DFT (r2SCAN) gives the (100) surface of BiNbReO6 (space group Pc) (remark: may be polar) a surface energy σ of 1.05 J/m². DFT (r2SCAN) predicts that the (010) surface plane of orthorhombic ordered K0.75Li0.25Ge (space group Pnma) has a surface energy σ of 0.35 J/m². DFT (r2SCAN) gives the (112) surface plane of tetragonal Mn1 O1 (space group I-4m2) a surface energy σ of 1.09 J/m². DFT (r2SCAN) predicts that the (3-1-21) surface plane of rhombohedral Hf3 Sb4 Ta1 (space group R3) has a surface energy σ of 1.15 J/m². DFT (r2SCAN) gives the (001) surface plane of stannite Cu2ZnSiS4 (space group I-42m) (remark: may be polar) a surface energy σ of 1.50 J/m². DFT (r2SCAN) predicts that the (101) surface of zavaritskite (BiOF) (space group P4/nmm) has a surface energy σ of 0.45 J/m². DFT (r2SCAN) predicts that the (001) surface plane of tetragonal B8 Be1 Nb4 Si1 V12 (space group P4/mcc) has a surface energy σ of 2.99 J/m². DFT (r2SCAN) predicts that the (111) surface of ScNi2 (space group Fd-3m) (no spin) has a surface energy σ of 2.10 J/m².